First-principles data

compound, symmetry, measured, method, remark, calculated Eg [eV]
Ba3Ce2ThBi6, #12, -, HSE06 hybrid DFT, -, 0.0
Fe2P2O7·2H2O, P21/c, -, HSE06 hybrid DFT, -, 4.1
C30H22Cl2CuN2O12, #2, -, HSE06 hybrid DFT, -, 3.5
KSrRu2O8, #12, -, HSE06 hybrid DFT, -, 0.0
C8H17N3O5, #4, -, HSE06 hybrid DFT, -, 6.4
TmBi2O4I, P4/mmm, -, GW (G0W0@r2SCAN), 4f levels left out, 2.8
Pr2(I2O6)(IO3)4, #14, -, HSE06 hybrid DFT, 4f levels left out, 4.9
Gd(CN2)Cl, #11, -, HSE06 hybrid DFT, -, 4.6
NaLi2Sc3S6, #12, -, HSE06 hybrid DFT, -, 2.6
(HBr)(HI), #8, -, HSE06 hybrid DFT, -, 4.7
BaSrMo2O6, #139, -, r2SCAN+U, -, 0.0
K2CuCl3 (potassium trichlorocuprate(I)), #62, -, HSE06 hybrid DFT, -, 4.1
FrCuNpSe3, #63, -, HSE06 hybrid DFT, -, 1.8
HfP2S8, #12, -, r2SCAN+rVV10, -, 1.0
Cs3KHg2F9, #164, -, HSE06 hybrid DFT, -, 0.0
ZrTiAs2Te2, #44, -, HSE06 hybrid DFT, -, 0.0
pyrite-type platinum diarsenide, -, "band gap = 0.8 eV (polycrystal, thermal gap, approximate, sintered sample, from 700-1000 K data, resistivity vs temperature)", HSE06 hybrid DFT, -, 0.6
Tl3PmSe3, #11, -, HSE06 hybrid DFT, 4f levels left out, 1.5
VRuP, Pnma, -, HSE06 hybrid DFT, -, 0.0
KCe2Se4, Imma, -, HSE06 hybrid DFT, -, 1.7
CrGeSe3, R-3, -, HSE06 hybrid DFT, -, 1.6
K10Be4O9, #2, -, r2SCAN meta-GGA, -, 3.1
RbMgVBr6, #5, -, HSE06 hybrid DFT, -, 2.6
AgSbCl4, #15, -, HSE06 hybrid DFT, -, 3.4